Computed values

Formula & Symmetry & System & Method & Result & lab value \\
\hline
B1 CsI(001) slab & - & 15.3 Å thick layer & PBE & calculated band gap 3.8 eV & bulk CsI (Pm-3m): band gap = 6.2 eV \\
GeSc2Se2Te2(010) slab & No. 44 & 8.7 Å thick layer & HSE06 & ionisation energy 5.3 eV & - \\
VTi2N3 & No. 139 & - & PBEsol & atomic volume 9 Å³/atom & - \\
HfSiC2 & P3m1 & (11-20) surface, 8.3 Å film & HSE06@PBE & calculated band gap 1.8 eV & - \\
AlGa3O6 & No. 146 & neutral Ga-site vacancy (VGa) (site 3 of 3), simulation box of 40 atoms & PBEsol & mean outward displacement of first-shell atoms from the defect site 0.142 Å; maximum displacement of a host atom from its unrelaxed position 0.286 Å & - \\
LiSbO2 & No. 99 & atomically thin sheet, number of layers: 4 & HSE06@PBE & calculated band gap 2.1 eV & - \\
Ge7Si3 & No. 160 & - & GFN1-xTB (tight binding) & calculated max. energy gap near E_F 0.213 eV; calculated E_LUMO − E_HOMO 0.213 eV & - \\
NbSF2 & P4/mmm & Sc substituting for Nb, 1 in 8 & PBEsol & substitution energy E_sub -3.6 eV & - \\